DFT results

Task: estimate the r2SCAN+rVV10 result for Au₂TeS in Cm.
Answer: phonon free energy Fph(50 K) 25 meV per atom, phonon free energy Fph(100 K) 17 meV per atom, phonon free energy Fph(200 K) -10 meV per atom, phonon free energy Fph(298 K) -49 meV per atom, phonon free energy Fph(600 K) -210 meV per atom and phonon free energy Fph(1000 K) -484 meV per atom

Q: What does r2SCAN give for InAsO4·H2O in P-1?
A: The phonon free energy Fph(50 K) is 126 meV per atom, the phonon free energy Fph(100 K) is 124 meV per atom, the phonon free energy Fph(200 K) is 116 meV per atom, the phonon free energy Fph(298 K) is 102 meV per atom, the phonon free energy Fph(600 K) is 28 meV per atom and the phonon free energy Fph(1000 K) is -118 meV per atom.

Q: What does r2SCAN give for Sr₂O(CN₂) in R3̄m?
A: The phonon free energy Fph(50 K) is 78 meV per atom, the phonon free energy Fph(100 K) is 75 meV per atom, the phonon free energy Fph(200 K) is 63 meV per atom, the phonon free energy Fph(298 K) is 43 meV per atom, the phonon free energy Fph(600 K) is -56 meV per atom and the phonon free energy Fph(1000 K) is -240 meV per atom.

Task: estimate the r2SCAN result for BaGd₂ZnO₅ in Pnma.
Answer: phonon free energy Fph(50 K) 49 meV per atom, phonon free energy Fph(100 K) 46 meV per atom, phonon free energy Fph(200 K) 33 meV per atom, phonon free energy Fph(298 K) 10 meV per atom, phonon free energy Fph(600 K) -98 meV per atom and phonon free energy Fph(1000 K) -298 meV per atom

Q: What does r2SCAN+U+rVV10 give for Rb2MnBr4 in I4/mmm?
A: The phonon free energy Fph(50 K) is 14 meV per atom, the phonon free energy Fph(100 K) is 4 meV per atom, the phonon free energy Fph(200 K) is -31 meV per atom, the phonon free energy Fph(298 K) is -77 meV per atom, the phonon free energy Fph(600 K) is -265 meV per atom and the phonon free energy Fph(1000 K) is -575 meV per atom.

Q: What does r2SCAN+rVV10 give for CuSe₂O₅ in C2/c?
A: The phonon free energy Fph(50 K) is 66 meV per atom, the phonon free energy Fph(100 K) is 64 meV per atom, the phonon free energy Fph(200 K) is 52 meV per atom, the phonon free energy Fph(298 K) is 33 meV per atom, the phonon free energy Fph(600 K) is -61 meV per atom and the phonon free energy Fph(1000 K) is -241 meV per atom.

Q: What does r2SCAN+rVV10 give for CHN₅O₃ in Cc?
A: The phonon free energy Fph(50 K) is 148 meV per atom, the phonon free energy Fph(100 K) is 146 meV per atom, the phonon free energy Fph(200 K) is 139 meV per atom, the phonon free energy Fph(298 K) is 128 meV per atom, the phonon free energy Fph(600 K) is 68 meV per atom and the phonon free energy Fph(1000 K) is -53 meV per atom.

Q: What does r2SCAN give for K2Cu3P4O12F4 in P21/c?
A: The phonon free energy Fph(50 K) is 81 meV per atom, the phonon free energy Fph(100 K) is 79 meV per atom, the phonon free energy Fph(200 K) is 68 meV per atom, the phonon free energy Fph(298 K) is 50 meV per atom, the phonon free energy Fph(600 K) is -38 meV per atom and the phonon free energy Fph(1000 K) is -206 meV per atom.

Task: estimate the r2SCAN result for ilmenite NaBiO3 in R-3.
Answer: phonon free energy Fph(50 K) 57 meV per atom, phonon free energy Fph(100 K) 55 meV per atom, phonon free energy Fph(200 K) 43 meV per atom, phonon free energy Fph(298 K) 24 meV per atom, phonon free energy Fph(600 K) -74 meV per atom and phonon free energy Fph(1000 K) -260 meV per atom

Task: estimate the r2SCAN+U result for LaCrSbO₆ in Cc.
Answer: phonon free energy Fph(50 K) 69 meV per atom, phonon free energy Fph(100 K) 67 meV per atom, phonon free energy Fph(200 K) 58 meV per atom, phonon free energy Fph(298 K) 42 meV per atom, phonon free energy Fph(600 K) -44 meV per atom and phonon free energy Fph(1000 K) -212 meV per atom

Task: estimate the r2SCAN+rVV10 result for PbS in Pnma.
Answer: phonon free energy Fph(50 K) 21 meV per atom, phonon free energy Fph(100 K) 14 meV per atom, phonon free energy Fph(200 K) -15 meV per atom, phonon free energy Fph(298 K) -55 meV per atom, phonon free energy Fph(600 K) -221 meV per atom and phonon free energy Fph(1000 K) -501 meV per atom

Q: What does r2SCAN give for Sr₃HoRhO₆ in R3̄c?
A: The phonon free energy Fph(50 K) is 54 meV per atom, the phonon free energy Fph(100 K) is 52 meV per atom, the phonon free energy Fph(200 K) is 41 meV per atom, the phonon free energy Fph(298 K) is 21 meV per atom, the phonon free energy Fph(600 K) is -78 meV per atom and the phonon free energy Fph(1000 K) is -267 meV per atom.

Q: What does r2SCAN+U give for ZnMn₂F₆ in P4₂/mnm?
A: The phonon free energy Fph(50 K) is 45 meV per atom, the phonon free energy Fph(100 K) is 43 meV per atom, the phonon free energy Fph(200 K) is 30 meV per atom, the phonon free energy Fph(298 K) is 8 meV per atom, the phonon free energy Fph(600 K) is -101 meV per atom and the phonon free energy Fph(1000 K) is -304 meV per atom.

Q: What does r2SCAN+rVV10 give for MgZnSe₂ in Pnma?
A: The phonon free energy Fph(50 K) is 30 meV per atom, the phonon free energy Fph(100 K) is 25 meV per atom, the phonon free energy Fph(200 K) is 3 meV per atom, the phonon free energy Fph(298 K) is -29 meV per atom, the phonon free energy Fph(600 K) is -172 meV per atom and the phonon free energy Fph(1000 K) is -420 meV per atom.

Task: estimate the r2SCAN result for YRh4B4 in P42/nmc.
Answer: phonon free energy Fph(50 K) 54 meV per atom, phonon free energy Fph(100 K) 52 meV per atom, phonon free energy Fph(200 K) 40 meV per atom, phonon free energy Fph(298 K) 19 meV per atom, phonon free energy Fph(600 K) -82 meV per atom and phonon free energy Fph(1000 K) -274 meV per atom

Q: What does r2SCAN give for KBe2(BO3)F2 in R32?
A: The phonon free energy Fph(50 K) is 98 meV per atom, the phonon free energy Fph(100 K) is 96 meV per atom, the phonon free energy Fph(200 K) is 88 meV per atom, the phonon free energy Fph(298 K) is 73 meV per atom, the phonon free energy Fph(600 K) is -1 meV per atom and the phonon free energy Fph(1000 K) is -149 meV per atom.